DFT results

* bixbyite diindium trioxide in Ia-3, cubic, In-site Zn (Zn_In), charge +1, spin 1, on the In site with 6 O at a mean 2.19 Å, about C2 symmetry, nucleus: In with 6 O at 2.11 to 2.25 Å, 4.36 Å from the atom with the most spin, mean of 2 alike: DD-PBE0 on HSE06 geometries (remark: a lower, rearranged state exists) quadrupole coupling eQVzz/h of ¹¹⁵In -142 MHz, net spin on the atom (in its Voronoi cell) 0.000 electrons